Computed values

r²SCAN run on InGaAl10N10As2 [P1, No. 1], [100] axis strained uniaxially by +3% finished: lattice constant a = 6.364 Å, lattice constant b = 6.557 Å, lattice constant c = 8.539 Å, density = 4.071 g/cm³, mean distance to the nearest neighbour = 1.944 Å, shortest distance from In to its first shell of neighbours = 2.187 Å
TM run on Mg3S2Se [Cm, No. 8] finished: volume = 23.5 Å³ per atom